Task: estimate the PBEsol result for MgSiO3 in R32.
Answer: formation energy from the elements -2.77 eV/atom
Experimentally, MgSiO3 (Pbca) has a formation enthalpy of -1546 kJ/mol (298 K).

Q: What does PBE give for C2Hf2NNb in I4mm (keeping the Hf2ZrC2N lattice)?
A: The mean distance to the closest neighbouring atom is 2.287 angstrom and the ⟨d⟩ from the Nb site to its 6 NNs is 2.316 angstrom.

Q: What does WC give for Ag2Mg in Cmcm (pressure: 12 GPa) (remark: doubtful: it relaxed to a cell whose proportions differ from the given one's by over 8%)?
A: The DOS near EF (about ±0.2 eV) is 0.270 states/eV per atom.

Q: What does LDA give for NbO8TaTi2 in Pnc2?
A: The magnetization M is 0.00 μB per atom.

Task: estimate the PBEsol result for CrF4In in P-43m.
Answer: mass density 3.306 g/cm3, mean distance to the closest neighbouring atom 1.937 angstrom, unit cell dimension a 4.959 angstrom and ⟨d⟩ from the Cr site to its 4 NNs 1.832 angstrom

Task: estimate the PBEsol result for ordered Ta0.25Nb0.75N in P-6m2 (+0.75% uniaxial strain parallel to [0001]).
Answer: mean ε_trans -0.134 %

Q: What does PBEsol give for Te8VZr in P422 (+0.5% uniaxial strain parallel to [110])?
A: The mean atomic volume is 28.6 Å³/atom.

Q: What does MACE-MPA-0 (machine-learned potential) give for Ag2CdSe4Si in Aem2?
A: The mean atomic volume is 26.7 Å³/atom.

Q: What does LDA give for Mo2S2SeTe in P3m1 (-2.4% biaxial strain in the (0001) plane)?
A: The mean atomic volume is 18.5 Å³/atom.

Task: estimate the MACE-MPA-0 (machine-learned potential) result for AlCoCuW in P4mm (remark: doubtful: it relaxed to a cell whose proportions differ from the given one's by over 8%).
Answer: mean atomic volume 13.0 Å³/atom

Task: estimate the MACE-MPA-0 (machine-learned potential) result for AlB2N2P in P3m1.
Answer: Hill shear modulus 92.04 GPa, Young's modulus (Voigt–Reuss–Hill average) 238.5 GPa, elastic stiffness c11 332.9 GPa, elastic stiffness c12 161.1 GPa, elastic stiffness c13 102.5 GPa and elastic stiffness c33 355.4 GPa

Task: estimate the PBEsol result for ordered Mg0.6Cd0.4O in I4/mmm (-1.2% biaxial strain parallel to (100)).
Answer: mean atomic volume 11.0 Å³/atom

Task: estimate the r2SCAN result for ZrSi3O8 in P2/m.
Answer: mean atomic volume 9.0 Å³/atom

Q: What does PBE give for ScAlN2 in P-3m1?
A: The mean atomic volume is 10.0 Å³/atom.

Task: estimate the LDA result for FeRu in R-3m (remark: not the ground state).
Answer: DOS near EF (about ±0.2 eV) 1.535 states/eV per atom, average Fermi velocity 3.503 10⁵ m/s, spin polarization P close to the Fermi level -6.67 % and maximum site-projected spin moment 1.395 μB

Q: What does r2SCAN give for Mo3AlC2 in P63/mmc (-1.2% biaxial strain in the (0001) plane)?
A: The DOS near EF (about ±0.4 eV) is 0.727 states/eV per atom, the total energy per atom referenced to zero strain is 4.215 meV/atom and the ⟨σ∥⟩ (tension positive) is -4.300 GPa.

Q: What does PBE0@PBE give for ordered AlP0.75As0.25 in Cm (+3.6% biaxial strain parallel to (001))?
A: The calculated band gap is 2.51 eV.

Q: What does PET-OMAD-S (machine-learned potential) give for Al8C3Sn3 in C2/m (pressure: 2.5 GPa)?
A: The mean atomic volume is 16.9 Å³/atom.

Task: estimate the r²SCAN0 result for Zn2Ta2O7 in Fd-3m.
Answer: calculated smallest direct gap 4.786 eV

Q: What does PBE give for CuMnO2 in P-1 (at 3 GPa) (remark: doubtful)?
A: The hole effective mass (harmonic mean over directions) is 3.460 m_0.

Q: What does PBE0@PBE give for Hf2KSe6Y in Amm2?
A: The calculated smallest direct gap is 2.361 eV.

Task: estimate the PBE result for delta-AlHO2 in Pmn2_1 (pressure: 10 GPa) (remark: doubtful).
Answer: shortest O–neighbor distance in the first coordination shell 1.070 angstrom and longest O–neighbour distance in the first coordination sphere 1.395 angstrom

Task: estimate the optB88-vdW result for AlAuH4 in Cmmm.
Answer: DOS near EF (about ±0.2 eV) 0.010 states/eV per atom

Q: What does PET-MAD-S 1.6 (machine-learned potential) give for B19 PdTi (+4.5% uniaxial strain parallel to [010]) (remark: without LO-TO splitting)?
A: The highest phonon wavenumber at q = 0 (without LO–TO splitting) is 235 cm-1.

Task: estimate the LDA result for MnReSb4Sr2 in I-4m2.
Answer: mean atomic volume 24.9 Å³/atom

Q: What does PBE+D3 give for C2Ge2Si3Sn in Amm2?
A: The calculated band gap is 0.00 eV.

Task: estimate the LDA result for F8FeMg3 in Cmmm (under +5.4% shear between [010] and [100]).
Answer: magnetization M 0.33 μB per atom

Task: estimate the rev-vdW-DF2 result for Zn6SnSe7 in I4/mmm (remark: doubtful: it includes the strain energy of another functional's geometry).
Answer: formation energy from the elements -0.42 eV/atom

Q: What does PBEsol give for FeMn in P4/mmm (remark: doubtful)?
A: The mean atomic volume is 10.0 Å³/atom.

Q: What does PBE+D3(BJ) give for MoS3TeW in P3m1 (under +2.25% shear between [1-100] and [0001])?
A: The mean distance to the closest neighbouring atom is 2.460 angstrom, the shortest Mo–neighbor distance in the first coordination shell is 2.396 angstrom and the longest Mo–neighbour distance in the first coordination sphere is 2.703 angstrom.

Task: estimate the r2SCAN result for Ba2BiTaO6 in P4/mmm.
Answer: mean atomic volume 15.8 Å³/atom

Task: estimate the PW91 result for HfO6RuSr2 in I4/m (+2% biaxial strain parallel to (100)).
Answer: magnetization M 0.20 μB per atom